DFT results

Crystal, Symmetry, Case, Theory, Result
YScSi2O7, C2, "neutral native oxygen interstitial, cell size N_atoms = 33", r²SCAN+rVV10, calculated widest gap near the Fermi level 4.633 eV; calculated gap between filled and empty levels 4.633 eV
MoFe, Cmme, "(010) surface, 8.3 Å film", DFT-PBEsol, net magnetic moment 1.11 μB/atom